Simulation summary

non-crystalline InGaZnO4, O atom (neighbours Ga at 1.86 Å (which has 4 O), Zn at 1.97 Å (3 O), In at 2.06 Å (5 O); 2.23 Å from the defect) at an O vacancy (charge 0; the missing O was bonded to 2 Ga and 1 Zn; nearest metals In at 2.1 Å, Zn at 2.1 Å, Ga at 2.2 Å, Ga at 2.9 Å and In at 3.2 Å); r2SCAN with a full core hole (remark: such values missed their lab check; a learned potential made the glass); shift of the onset of the O K-edge absorption (relative to the same atom without the defect): 0.16 eV; shift of the centroid of the O K-edge absorption (relative to the same atom without the defect): -0.28 eV